Simulation summary

GeMg2P4Sn (I-4) was studied in SOGGA11, where its hole eff. mass (directional harmonic avg.) equals 0.279 mₑ.